{"compound": "hydroxylated (0001) slab of wurtzite ZnO (bridging OH: 5.6 nm⁻²)", "system": "surface Zn atom (bonded to 4 O; 1.3 Å below the adsorbate-free surface's top heavy atom; one of 3 alike) beside intact adsorbed SiH2I2, coverage 0.92 per nm²", "method": "HSE06 ΔSCF on r2SCAN+rVV10 geometries", "remark": "its lab check passed, but had no case like this; the slab has an unscreened polarization field; the slab's own field lowers the top's lines by roughly 0.2 eV against the substrate's; at best metastable, as a reacted form is lower; a bond of the surface opens", "core-level Zn 2p3/2 binding-energy shift (relative to the substrate's own line) [eV]": 0.65}